Computed values

amorphous HfO2 with 6.7 OH per nm², reaction O-H* + HfCp(NMe2)3 → O-Hf(C5H5)(NMe2)2* + HNMe2 (HfCp(NMe2)3 = (cyclopentadienyl)tris(dimethylamido)hafnium) at a full inhibitor layer of 1,3-dimethylimidazol-2-ylidene (bound by IMe + H* → C5H9N2*; 0.8 per nm²), 1.19 nm² cell, gas at 10 Pa / transition-state theory on ωB97M-V//r²SCAN+rVV10 (remark: not checked against measurements; from a constrained structure, not a true saddle; one patch of a glass that a learned potential made; the rate leaves out the wait in a deeper state, so may be far too fast; the top may be a constrained point on the way into the layer; with estimated vibrations) / log10 of the reverse rate constant in s⁻¹ at 250 °C -2.0 / log10 of the probability of reaction per gas-surface collision at 250 °C -0.9
amorphous SiO2 with 4.1×10¹⁴ OH/cm², reaction Mo(MeCp)(CO)2(NO) → Mo(MeCp)(CO)(NO)* + CO (Mo(MeCp)(CO)2(NO) = dicarbonyl(methylcyclopentadienyl)(nitrosyl)molybdenum) at a full inhibitor layer of bis(dimethylamino)dimethylsilane (bound by SiMe2(NMe2)2 + H* → SiC4H12N* + C2H7N; 2.1 per nm²), less one molecule per cell,, 1.45 nm² surface unit cell, gas-phase pressure of 10 Pa / transition-state theory on optB88-vdW//r²SCAN+rVV10 (remark: not checked against measurements; one patch of a glass that a learned potential made; the reference layer relaxed to a lower form; the slab has a lower form; with estimated vibrations) / common logarithm of the forward reaction rate coefficient (per second, from the adsorbed state) at 250 °C -7.4
bare TiN(100), reaction [C3H3N2]* + Ru(EtCp)2 → EtCp* + [C3H3N2]Ru(EtCp)* (Ru(EtCp)2 = bis(ethylcyclopentadienyl)ruthenium) at a full inhibitor layer of imidazole (bound by imidazole → C3H3N2* + ½ H2; 3.9 per nm²), less one molecule per cell,, 1.78 nm² cell / optB88-vdW//r²SCAN+rVV10 (remark: not checked against measurements; a lower path may exist; from a constrained structure, not a true saddle; the constraint may raise the top) / saddle-point energy relative to the isolated reactants -0.01 eV / ΔE‡ (from the adsorbed state) 1.59 eV
pristine W(110), tris(tert-butoxy)(hydroxy)silane adsorbed on a full inhibitor layer of (dimethylamino)trimethylsilane (bound by SiMe3(NMe2) → SiC5H14N* + ½ H2; 2.0 per nm²), less one molecule per cell,, 1.48 nm² surface unit cell, gas-phase pressure of 10 Pa / transition-state theory on rev-vdW-DF2//r²SCAN+rVV10 (remark: not checked against measurements; with estimated vibrations) / log10(equilibrium coverage) of the molecularly adsorbed species at 250 °C, as a fraction of sites and with reactions neglected -4.5